Within RPBE-D3//r2SCAN+rVV10, acetylacetone (enol) adsorbed on amorphous SiO2 with 4.1 Si-CH3 per nm² (coverage 0.69 per nm², intact) (remark: not checked against measurements; one small patch, and a learned potential made the glass; at best metastable, as a reacted form is lower in r2SCAN+rVV10) is found to have an adsorption energy (negative if bound) of -0.54 eV. Zr(NMe2)4 adsorbed on Si(111), with one H on each top Si atom (associative (non-dissociative) adsorption at 0.87 nm⁻²) was studied in r2SCAN+rVV10 (remark: not checked against measurements), where its adsorption energy (negative if bound) equals -0.59 eV. Within RPBE-D3//r2SCAN+rVV10, benzaldehyde adsorbed on amorphous HfO2 with 6.7 OH per nm² (associative (non-dissociative) adsorption at 0.84 nm⁻²) (remark: not checked against measurements; one small patch, and a learned potential made the glass) is found to have an adsorption energy (negative if bound) of -1.16 eV. ZrCl4/hydroxylated α-Al2O3(0001), bridging OH density 15.3 nm⁻² (associative (non-dissociative) adsorption at 0.73 nm⁻²) was studied in RPA+rSE@PBEsol//r2SCAN+rVV10 (remark: not checked against measurements), where its adsorption energy (negative if bound) equals -2.67 eV.